Simulation summary

Q: What does PBEsol+DMFT give for Cr3S4 (space group #148) (under 4 GPa)?
A: The maximum long-time d-shell magnetic moment in the paramagnetic phase is 0.322 μ_B, the largest instantaneous d-electron local moment is 1.969 μ_B and the quasiparticle mass renormalisation is 1.286.